Computed values

crystal & system & functional & minimum nonbonded O(ads)···Ge(surf) distance [Å] & maximum change in W–C bond length upon adsorption [Å] \\
\hline
W(CO)6 adsorbed on Ge(100)-(2×1), with one OH and one H on each dimer, and every OH on the same side of the row & coverage 0.78 per nm², intact & r2SCAN+rVV10 & 3.01 & -0.020 \\